compound, symmetry, case, functional, remark, result
MgV4GaC2 (11-20) surface, P-6m2, 4.4 Å slab, HSEsol, -, density of states within about 0.2 eV of the Fermi level 0.482 states/eV per atom
BaIr4In6, -, "(001) film, about 10 Å thick (on the ordered crystal's own axes), with Ga for the outermost In", DFT (PBEsol), -, density of states within about 0.2 eV of the Fermi level 0.651 states/eV per atom
ScHfGe4 (010) surface, Amm2, 3.8 Å slab, r2SCAN+SOC, -, density of states within about 0.2 eV of the Fermi level 0.347 states/eV per atom
Hf2Zn3 (001) surface, Cmcm, 4.2 Å slab, hybrid DFT (HSE06), -, density of states within about 0.2 eV of the Fermi level 0.927 states/eV per atom
MoAs2 (110) surface, C2/m, 6.1 Å slab, r2SCAN+SOC, -, density of states within about 0.2 eV of the Fermi level 0.676 states/eV per atom
Ti3V, -, "(110) film, about 11 Å thick", DFT (PBEsol), "doubtful: the average over energy may be far from the value at the Fermi level itself, and can even change the other way", density of states within about 0.2 eV of the Fermi level 1.443 states/eV per atom
Ni4Au2Si7 (001) surface, C2/m, 14.9 Å slab, hybrid DFT (HSE06), -, density of states within about 0.2 eV of the Fermi level 0.281 states/eV per atom
Hf5Zn3, P4/mmm, -, WC, -, density of states within about 0.2 eV of the Fermi level 0.676 states/eV per atom
LaPt3Sb (100) surface, I4mm, 12.5 Å slab, hybrid DFT (HSE06), -, density of states within about 0.2 eV of the Fermi level 0.395 states/eV per atom
Fe3Ga2, R-3m, -, DFT (LDA), -, density of states within about 0.2 eV of the Fermi level 0.698 states/eV per atom; spin polarisation near the Fermi level -24.56 %; largest spin moment on one atom 2.093 μB
BaAu2BiSb (100) surface, P4/nmm, 4.9 Å slab, DFT (r2SCAN), -, density of states within about 0.2 eV of the Fermi level 0.248 states/eV per atom
Ti2MoGe2Si4, -, "(001)-cut slab, thickness ≈ 13 Å, indices referred to the ordered cell, Ni substituted for the outermost Si", DFT (r2SCAN), -, density of states within about 0.2 eV of the Fermi level 0.827 states/eV per atom
Pd4Sn, Fdd2, "(100) surface, 7.2 Å film", DFT (r2SCAN), "doubtful: the cells may differ in a second way, such as a distortion that only some of them made, so their differences needn't come from the stated change", density of states within about 0.2 eV of the Fermi level 0.427 states/eV per atom
URuGa (10-10) surface, P-62m, 17.4 Å slab, DFT (PBEsol), -, density of states within about 0.2 eV of the Fermi level 1.778 states/eV per atom; spin polarisation near the Fermi level 50.67 %; largest spin moment on one atom 1.442 μB
ScBiSe (110) surface, P4/nmm, 10.8 Å slab, hybrid DFT (HSE06), -, density of states within about 0.2 eV of the Fermi level 0.390 states/eV per atom
MnAu2Zn, Fm-3m, -, r2SCAN+rVV10, -, density of states within about 0.2 eV of the Fermi level 0.339 states/eV per atom; mean Fermi velocity 10.46 10⁵ m/s; spin polarisation near the Fermi level -23.18 %; largest spin moment on one atom 4.224 μB
Hf3TaFe4, P4/mmm, "(110) surface, 10.9 Å film", r2SCAN+rVV10, -, density of states within about 0.2 eV of the Fermi level 0.642 states/eV per atom; spin polarisation near the Fermi level -4.13 %; largest spin moment on one atom 2.349 μB
Au5Ag4Al (110) surface, P4/mmm, 8.3 Å slab, hybrid DFT (HSE06), doubtful, density of states within about 0.2 eV of the Fermi level 0.206 states/eV per atom
RuNi4Al5 (100) surface, C2/m, 5.9 Å slab, r2SCAN+rVV10, -, density of states within about 0.2 eV of the Fermi level 0.435 states/eV per atom
UCuAs2 (100) surface, P4/nmm, 5.9 Å slab, DFT (LDA), -, density of states within about 0.2 eV of the Fermi level 2.077 states/eV per atom; spin polarisation near the Fermi level 84.23 %; largest spin moment on one atom 1.892 μB
Fe11Si (010) surface, Cmmm, 5.9 Å slab, DFT (r2SCAN), -, density of states within about 0.2 eV of the Fermi level 0.783 states/eV per atom; spin polarisation near the Fermi level -60.03 %; largest spin moment on one atom 3.012 μB
Fe2Pt2Ni5 (100) surface, C2/m, 12.0 Å slab, hybrid DFT (HSE06), -, density of states within about 0.2 eV of the Fermi level 0.301 states/eV per atom; spin polarisation near the Fermi level -22.33 %; largest spin moment on one atom 3.300 μB
Hf2Zr3N4, P-3m1, "(10-10) surface, 5.6 Å film", DFT (r2SCAN), -, density of states within about 0.2 eV of the Fermi level 0.715 states/eV per atom
SrPtCuAs2, P4/nmm, "(100) surface, 8.7 Å film", N12, -, density of states within about 0.2 eV of the Fermi level 0.389 states/eV per atom
Ti4VGe3 (101) surface, I4/mcm, 11.1 Å slab, hybrid DFT (HSE06), -, density of states within about 0.2 eV of the Fermi level 0.464 states/eV per atom
Sc3RuAg2, P4/mmm, "(110) surface, 4.6 Å film", AM05, doubtful, density of states within about 0.2 eV of the Fermi level 0.751 states/eV per atom
Pt4Pd5Zn (110) surface, Pmmm, 9.0 Å slab, DFT (PBEsol), -, density of states within about 0.2 eV of the Fermi level 1.565 states/eV per atom
Ir4Co (0001) surface, R-3m, 10.8 Å slab, DFT (r2SCAN), -, density of states within about 0.2 eV of the Fermi level 1.136 states/eV per atom; spin polarisation near the Fermi level -14.72 %; largest spin moment on one atom 1.921 μB
InSn3Se4, P4/mmm, "(110) surface, 14.8 Å film", BEEF-vdW, "doubtful: the k-mesh, or the interpolation on it, may be too coarse", density of states within about 0.2 eV of the Fermi level 0.242 states/eV per atom
MoPt2Ge3 (010) surface, Pmc21, 9.3 Å slab, hybrid DFT (HSE06), -, density of states within about 0.2 eV of the Fermi level 0.364 states/eV per atom
ZrMnPt2, -, "(100)-cut slab, thickness ~8 Å, Co replacing the outermost Mn atoms", DFT (PBEsol), -, density of states within about 0.2 eV of the Fermi level 0.718 states/eV per atom; spin polarisation near the Fermi level 0.79 %; largest spin moment on one atom 3.554 μB
Ag5Al (010) surface, Cmmm, 12.1 Å slab, HISS, doubtful, density of states within about 0.2 eV of the Fermi level 0.241 states/eV per atom